## AgHg2BSe4 (I-4), (100) surface, 14.4 Å film
hybrid DFT (HSE06) results
remark: doubtful: it includes the strain energy of another functional's geometry
surface energy: 0.4 J m⁻²

## Zr-Pd compound Zr<sub>3</sub>Pd<sub>5</sub> (No. 123), (110) face, 4.9 Å film
DFT (r2SCAN) results
work function φ: 4.0 eV

## S<sub>7</sub>SeV<sub>2</sub>W<sub>2</sub> (No. 156)
DFT (PBEsol) results
average DOS within approximately ±0.4 eV of the Fermi level: 0.272 states/eV per atom
spin polarization ratio near the Fermi energy: -15.20 %
maximum local spin moment: 0.872 μB

## trigonal BaSi<sub>2</sub> (No. 164), neutral point defect K<sub>i</sub>, 54-atom cell, Si-rich
r2SCAN+rVV10 results
remark: doubtful: the cells may differ in a second way, such as a distortion that only some of them made, so their differences needn't come from the stated change
E<sub>form</sub>: 3.1 eV

## SrLa3Ti4O12 (Pmm2), Cl substituting for O (site 2 of 6), 1 in 24
hybrid DFT (HSE06) results
substitutional energy: 5.4 eV

## MgMnF4 (P21/c), Br substituting for F (next to 1 Mg and 2 Mn), 1 in 24
r2SCAN+rVV10 results
net spin magnetisation per cell: 0.000 μB
maximum local spin moment: 4.455 μB

## La<sub>2</sub>ScRh<sub>4</sub>P<sub>3</sub> (lanthanum scandium rhodium phosphide) (No. 115), neutral point defect V<sub>La</sub>, 30-atom cell
DFT (r2SCAN) results
average displacement of first-nearest-neighbor atoms away from the defect site: -0.028 Å
maximum host-atom displacement: 0.206 Å

## BaSn2F5I (Pmma), S substituting for F (site 3 of 3), 1 in 20
hybrid DFT (HSE06) results
remark: doubtful: it includes the strain energy of another functional's geometry
substitutional energy: 5.0 eV

## WGe2 (I4/mmm), Sb substituting for W, 1 in 9
DFT (PBEsol) results
average DOS within approximately ±0.4 eV of the Fermi level: 0.308 states/eV per atom

## SnGe3O8 (P2/m), Ga substituting for Sn, 1 in 4
hybrid DFT (HSE06) results
remark: doubtful: it includes the strain energy of another functional's geometry
substitutional energy: 1.7 eV

## ilmenite-type ZnSnO3 (R-3), (0001) surface, 18.7 Å film
DFT (LDA) results
conduction band minimum below the vacuum level: 5.6 eV

## Li<sub>5</sub>ReN<sub>4</sub> (lithium rhenium nitride) (No. 59), (010) face, 6.7 Å film
DFT (r2SCAN) results
conduction band minimum below the vacuum level: 1.3 eV

## HfSn2PtSe8 (Cm), sheet, 1 layer
HSE06+D3 results
conduction band minimum below the vacuum level: 4.6 eV

## ScZn2 (P6/mmm)
r2SCAN+rVV10 results
average DOS within approximately ±0.2 eV of the Fermi level: 0.595 states/eV per atom
mean Fermi velocity ⟨v<sub>F</sub>⟩: 5.324 10⁵ m/s

## Hf<sub>5</sub>Si<sub>4</sub> (hafnium silicide) (No. 193)
DFT (PBEsol) results
average DOS within approximately ±0.4 eV of the Fermi level: 0.443 states/eV per atom
Hill-averaged shear modulus G<sub>H</sub>: 98.84 GPa
Hill Young's modulus E<sub>H</sub>: 243.1 GPa
second-order elastic constant C<sub>11</sub>: 291.7 GPa
second-order elastic constant C<sub>12</sub>: 85.40 GPa
second-order elastic constant C<sub>13</sub>: 78.86 GPa

## Zr-Co-Pd compound ZrCo<sub>4</sub>Pd (No. 216), point defect Pt<sub>Co</sub>, 1 in 16
DFT (r2SCAN) results
average DOS within approximately ±0.4 eV of the Fermi level: 0.874 states/eV per atom
spin polarization ratio near the Fermi energy: -60.16 %
net spin magnetisation per cell: 23.56 μB
maximum local spin moment: 1.835 μB

## vacancy-ordered double perovskite Rb2SnBr6 (Fm-3m)
DFT (r2SCAN) results
cell length a: 10.76 Å
density ρ: 4.104 g cm⁻³
average nearest-neighbour interatomic distance: 2.885 Å
mean nearest-neighbour distance of Br: 2.622 Å
experimental value: a = 10.6 Å (J1_1 (K2PtCl6 type), diffraction)

## Co-Rh-Ni-Al compound Co<sub>3</sub>Rh<sub>2</sub>NiAl<sub>6</sub> (No. 71)
HISS results
average DOS within approximately ±0.4 eV of the Fermi level: 0.293 states/eV per atom

## InSbS (C2/m)
mTASK results
directional harmonic mean hole mass ⟨1/m<sub>h</sub>*⟩⁻¹: 0.673 mₑ

## Hf<sub>2</sub>NbC<sub>3</sub> (hafnium niobium carbide) (No. 164)
r2SCAN+SOC results
remark: doubtful: it includes the strain energy of another functional's geometry
E<sub>form</sub>: -1.0 eV/atom

## wurtzite GaAs (P63mc), Te substituting for Ga, 1 in 18
hybrid DFT (HSE06) results
calculated highest occupied to lowest unoccupied eigenvalue gap: 0.246 eV
net spin magnetisation per cell: 1 μB
maximum local spin moment: 0.245 μB

## Ti-Ta-Fe-Co compound TiTaFeCo (No. 216), neutral point defect Ta<sub>Co</sub>, 32-atom cell, from the pure elements
SevenNet-0 (machine-learned potential) results
E<sub>form</sub>: 1.3 eV

## Y<sub>2</sub>HfN<sub>3</sub> (yttrium hafnium nitride) (No. 164), point defect Sn<sub>Hf</sub>, 1 in 4
DFT (r2SCAN) results
remark: doubtful
substitutional energy: 5.9 eV

## Mg3TiZn8 (P3m1)
hybrid DFT (HSE06) results
average DOS within approximately ±0.4 eV of the Fermi level: 0.346 states/eV per atom

## Ca<sub>4</sub>In<sub>2</sub>O (calcium indium oxide) (No. 141), (001) face, 13.7 Å film
SevenNet-0 (machine-learned potential) results
surface energy: 0.4 J m⁻²

## Ag<sub>3</sub>MnF<sub>7</sub> (silver manganese fluoride) (No. 8), (010) face, 3.5 Å film
DFT (PBEsol) results
calculated energy band gap: 1.3 eV

## MnO<sub>6</sub>SrTe (No. 149)
hybrid DFT (HSE06) results
calculated energy band gap: 4.0 eV

## IrAl6Si2 (P31m), Pt substituting for Ir, 1 in 6
DFT (LDA) results
remark: doubtful: it includes the strain energy of another functional's geometry
substitutional energy: 0.0 eV

## Ti4RhAg, (110) film, about 8 Å thick, with Au for the outermost Rh
DFT (PBEsol) results
work function φ: 4.1 eV

## NbWV<sub>2</sub>S<sub>8</sub> (niobium tungsten vanadium sulfide) (No. 25), neutral point defect Nb<sub>i</sub>, 24-atom cell
OFR2 results
average DOS within approximately ±0.4 eV of the Fermi level: 0.318 states/eV per atom
net spin magnetisation per cell: 0.017 μB
maximum local spin moment: 0.020 μB

## (010) Cd<sub>3</sub>Mg<sub>2</sub>Se<sub>2</sub>Te<sub>3</sub> surface (No. 8), 6.7 Å film
hybrid DFT (HSE06) results
surface energy: 0.3 J m⁻²

## Cd<sub>4</sub>Mg<sub>3</sub>S<sub>6</sub>Se (No. 8), neutral point defect V<sub>Cd</sub> (site 4 of 4), 28-atom cell
DFT (PBEsol) results
remark: doubtful: the moment doesn't fit the electron count, so bands are partly filled on this k-mesh
net spin magnetisation per cell: 0.553 μB
maximum local spin moment: 0.131 μB